At the DFT (r2SCAN) level, Ti substituting for Nb in amorphous Ni60Nb40 (mean over sites) (remark: this method missed its lab check; a learned potential made the glass; only 2 sites gave a value; sites were chosen for an easy hop of the host's atom) shows a difference in vacancy-mediated diffusion activation energy from Nb self-diffusion, taken as barrier difference less vacancy binding energy of -0.25 eV.